Simulation summary

formula  case  theory  remark  result
unmodified AlN (101̄0) surface  ordered monolayer of the thiol C12H23F3S (R-SH → RS* + H*, R = 12,12,12-trifluorododecyl, H* on a surface anion), areal density 2.59 nm⁻², 2-molecule supercell  rev-vdW-DF2  not checked against measurements  per-molecule reaction energy ΔE_r (from the uncoated surface and gaseous reactant, ΔE_r < 0 favorable) -3.95 eV; areal reaction energy ΔE/A (uncoated surface and gas as reference, ΔE < 0 favorable) -10.2 eV/nm²
unmodified silver (111)  ordered monolayer of the sulfonic acid C12H26O3S (R-SO3H → RSO3* + ½ H2, R = dodecyl), areal density 4.63 nm⁻², 1-molecule supercell  r2SCAN+rVV10 on rev-vdW-DF2 geometries  not checked against measurements  per-molecule reaction energy ΔE_r (from the uncoated surface and gaseous reactant, ΔE_r < 0 favorable) -2.08 eV; surface work function prior to functionalisation 4.53 eV
unmodified platinum (111)  ordered monolayer of the phosphonic acid C6H7O3P (R-PO(OH)2 → RPO3* + H2, R = phenyl), areal density 5 nm⁻², 2-molecule supercell  r2SCAN+rVV10 on rev-vdW-DF2 geometries  not checked against measurements  per-molecule reaction energy ΔE_r (from the uncoated surface and gaseous reactant, ΔE_r < 0 favorable) -0.47 eV; surface work function prior to functionalisation 5.83 eV
Si(111), with one OH on each top Si atom  ordered monolayer of the aminosilane C12H29NSi (O-H* + R-SiMe2(NMe2) → O-SiMe2R* + HNMe2, R = octyl), 2.61 molecules per nm², 1 per cell  r2SCAN+rVV10 on rev-vdW-DF2 geometries  not checked against measurements  per-molecule reaction energy ΔE_r (from the uncoated surface and gaseous reactant, ΔE_r < 0 favorable) -1.28 eV
bare (101)-oriented anatase TiO₂ substrate  ordered monolayer of the thiol C6HF5S (R-SH → RS* + H*, R = pentafluorophenyl, H* on a surface anion), areal density 3.45 nm⁻², 2-molecule supercell  optB88-vdW on rev-vdW-DF2 geometries  not checked against measurements  per-molecule reaction energy ΔE_r (from the uncoated surface and gaseous reactant, ΔE_r < 0 favorable) -1.21 eV
unmodified iridium (111)  ordered monolayer of the carboxylic acid C12H22O2 (R-COOH → RCOO* + ½ H2, R = undec-10-enyl), areal density 4.49 nm⁻², 2-molecule supercell  rev-vdW-DF2  not checked against measurements; a thicker slab probably binds a little more strongly  per-molecule reaction energy ΔE_r (from the uncoated surface and gaseous reactant, ΔE_r < 0 favorable) -1.60 eV; areal reaction energy ΔE/A (uncoated surface and gas as reference, ΔE < 0 favorable) -7.2 eV/nm²
unmodified rhenium (0001)  ordered monolayer of the phosphonic acid C6H7O3P (R-PO(OH)2 → RPO3H* + ½ H2, R = phenyl), areal density 5.08 nm⁻², 2-molecule supercell  r2SCAN+rVV10 on rev-vdW-DF2 geometries  not checked against measurements  per-molecule reaction energy ΔE_r (from the uncoated surface and gaseous reactant, ΔE_r < 0 favorable) -3.04 eV; surface work function prior to functionalisation 5.16 eV
OH-terminated 4H-SiC(0001), one OH per outermost Si atom  ordered monolayer of the aminosilane C15H33NSi (O-H* + R-SiMe2(NMe2) → O-SiMe2R* + HNMe2, R = undec-10-enyl), areal density 2.44 nm⁻², 1-molecule supercell  BEEF-vdW on rev-vdW-DF2 geometries  not checked against measurements; on the hexagonally stacked one of this polytype's two terraces  per-molecule reaction energy ΔE_r (from the uncoated surface and gaseous reactant, ΔE_r < 0 favorable) -0.41 eV